According to transition-state theory on PBEsol with r²SCAN+rVV10's prefactor, a single Nb adatom at a B step (with a triangular microfacet) of Cu(111) (remark: the same calculation in r2SCAN+rVV10 missed its lab check on barriers; the adatom is metastable, as it's lower once it enters or rearranges the surface; functionals disagree on its spin) has a hopping rate per path for step descent at 25 °C of 3.4e-05 s⁻¹, a hopping rate per path for step descent at 100 °C of 0.079 s⁻¹, a hopping rate per path for step descent at 250 °C of 540 s⁻¹ and a hopping rate per path for step descent at 400 °C of 73000 s⁻¹.
At the transition-state theory on RPBE with PBEsol's prefactor level, a single Bi adatom at a B step (with a triangular microfacet) of Rh(111) (remark: the same calculation in r2SCAN+rVV10 missed its lab check on barriers) shows a hopping rate per path for step descent at 25 °C of 140 s⁻¹, a hopping rate per path for step descent at 100 °C of 14000 s⁻¹, a hopping rate per path for step descent at 250 °C of 2.6e+06 s⁻¹ and a hopping rate per path for step descent at 400 °C of 4.7e+07 s⁻¹.
At the transition-state theory on r²SCAN+rVV10 with PBEsol's prefactor level, a single Nb adatom at an A step (with a square microfacet) of Pd(111) (remark: this method missed its lab check on barriers; the adatom is metastable, as it's lower once it enters or rearranges the surface; the slab's magnetism may be an artefact) shows a hopping rate per path for step descent at 25 °C of 1.7e-14 s⁻¹, a hopping rate per path for step descent at 100 °C of 3.2e-09 s⁻¹, a hopping rate per path for step descent at 250 °C of 0.0031 s⁻¹ and a hopping rate per path for step descent at 400 °C of 6.5 s⁻¹.
At the transition-state theory on PBEsol with r²SCAN+rVV10's prefactor level, isolated Al(ads) at step B (triangular microfacet) of Ir(111) (remark: the same calculation in r2SCAN+rVV10 missed its lab check on barriers) shows a hopping rate per path for step descent at 25 °C of 1.4e+07 s⁻¹, a hopping rate per path for step descent at 100 °C of 1.8e+08 s⁻¹, a hopping rate per path for step descent at 250 °C of 3.1e+09 s⁻¹ and a hopping rate per path for step descent at 400 °C of 1.5e+10 s⁻¹.
According to transition-state theory on PBEsol, a single Co adatom at a close-packed step on vicinal V(110) (remark: the same calculation in r2SCAN+rVV10 missed its lab check on barriers; the adatom is metastable, as it's lower once it enters or rearranges the surface; functionals disagree on its spin) has a hopping rate per path for step descent at 25 °C of 8.2e-12 s⁻¹, a hopping rate per path for step descent at 100 °C of 4.4e-07 s⁻¹, a hopping rate per path for step descent at 250 °C of 0.11 s⁻¹ and a hopping rate per path for step descent at 400 °C of 110 s⁻¹.
At the transition-state theory on r²SCAN+rVV10 with PBEsol's prefactor level, isolated Co(ads) at step B (triangular microfacet) of Ti(0001) (remark: this method missed its lab check on barriers) shows a hopping rate per path for step descent at 25 °C of 6.3e-09 s⁻¹, a hopping rate per path for step descent at 100 °C of 8.7e-05 s⁻¹, a hopping rate per path for step descent at 250 °C of 4.5 s⁻¹ and a hopping rate per path for step descent at 400 °C of 1900 s⁻¹.
According to transition-state theory on RPBE with PBEsol's prefactor, a single Ru adatom at an A step (with a square microfacet), with Mn in every third site of its edge, of Ru(0001) (remark: the same calculation in r2SCAN+rVV10 missed its lab check on barriers; the added element's arrangement is assumed) has a hopping rate per path for step descent at 25 °C of 0.0027 s⁻¹, a hopping rate per path for step descent at 100 °C of 2.7 s⁻¹, a hopping rate per path for step descent at 250 °C of 7200 s⁻¹ and a hopping rate per path for step descent at 400 °C of 560000 s⁻¹.
According to transition-state theory on r²SCAN+rVV10, a single Co adatom at a close-packed step of Au(100) (remark: this method missed its lab check on barriers) has a hopping rate per path for step descent at 25 °C of 5e-07 s⁻¹, a hopping rate per path for step descent at 100 °C of 0.0032 s⁻¹, a hopping rate per path for step descent at 250 °C of 71 s⁻¹ and a hopping rate per path for step descent at 400 °C of 18000 s⁻¹.
According to transition-state theory on r²SCAN+rVV10, a single Mn adatom at an A step (with a square microfacet) of Zn(0001) (remark: this method missed its lab check on barriers; the adatom is metastable, as it's lower once it enters or rearranges the surface) has a hopping rate per path for step descent at 25 °C of 3e+10 s⁻¹, a hopping rate per path for step descent at 100 °C of 8.7e+10 s⁻¹ and a hopping rate per path for step descent at 250 °C of 2.9e+11 s⁻¹.
According to transition-state theory on PBEsol with r²SCAN+rVV10's prefactor, a single Hf adatom at a close-packed step on vicinal W(110) (remark: the same calculation in r2SCAN+rVV10 missed its lab check on barriers) has a hopping rate per path for step descent at 25 °C of 4.2e-18 s⁻¹, a hopping rate per path for step descent at 100 °C of 3.9e-12 s⁻¹, a hopping rate per path for step descent at 250 °C of 2.5e-05 s⁻¹ and a hopping rate per path for step descent at 400 °C of 0.15 s⁻¹.
According to transition-state theory on r²SCAN+rVV10, a single Al adatom at a B step (with a triangular microfacet) of Os(0001) (remark: this method missed its lab check on barriers) has a hopping rate per path for step descent at 25 °C of 1.7e+06 s⁻¹, a hopping rate per path for step descent at 100 °C of 3.3e+07 s⁻¹, a hopping rate per path for step descent at 250 °C of 9.5e+08 s⁻¹ and a hopping rate per path for step descent at 400 °C of 6.2e+09 s⁻¹.
According to transition-state theory on PBEsol, a single Co adatom at a B step (with a triangular microfacet) of Zr(0001) (remark: the same calculation in r2SCAN+rVV10 missed its lab check on barriers; functionals disagree on its spin) has a hopping rate per path for step descent at 25 °C of 2.9e-10 s⁻¹, a hopping rate per path for step descent at 100 °C of 7.7e-06 s⁻¹, a hopping rate per path for step descent at 250 °C of 0.85 s⁻¹ and a hopping rate per path for step descent at 400 °C of 530 s⁻¹.
At the transition-state theory on r²SCAN+rVV10 level, isolated Pt(ads) at step B (triangular microfacet) of Mg(0001) (remark: this method missed its lab check on barriers; the adatom is metastable, as it's lower once it enters or rearranges the surface) shows a hopping rate per path for step descent at 25 °C of 0.26 s⁻¹, a hopping rate per path for step descent at 100 °C of 97 s⁻¹, a hopping rate per path for step descent at 250 °C of 82000 s⁻¹ and a hopping rate per path for step descent at 400 °C of 3.5e+06 s⁻¹.